Formula  Symmetry  Functional  Remark  Mixing energy relative to HgSnAs2 and HgSnBi2 in the I-42d structure [meV atom⁻¹]
Hg2Sn2Bi3As  #5  PET-OMAD-S (machine-learned potential)  doubtful: the cell and its end members may not have kept one structure  -9.670
HgSnBiAs  #24  DFT-HSE06  doubtful: it includes the strain energy of another functional's geometry  34.68